Simulation summary

We ran DD-PBE0 on HSE06 geometries on the Ga_As-H_i complex in ZB GaAs (charge 0, spin 1/2, about Cs symmetry, nucleus: Ga with 4 As at 2.45 to 2.46 Å, 6.08 Å from the atom with the most spin) (remark: the isotropic part lacks core polarization) and found that its A_iso(⁶⁹Ga) is 31.9 MHz and its axial hyperfine coupling constant b of ⁶⁹Ga (with A∥ = a + 2b) is 7.16 MHz.